Calculated properties

Compound  Symmetry  Theory  Result
AsTeS3  P21/c, No. 14  r²SCAN+rVV10  EFG tensor eigenvalue Vzz for As -15.5 ×10²¹ V/m²; asymmetry parameter η of the As EFG tensor 0.04; As NQCC (absolute value) 116 MHz; highest As NQR frequency 58.2 MHz; EFG tensor eigenvalue Vzz for Te -62.9 ×10²¹ V/m²; asymmetry parameter η of the Te EFG tensor 0.30
PdAgRbCl6  P312, No. 149  r²SCAN with spin–orbit coupling  bandgap (r2SCAN, SOC included) 0.71 eV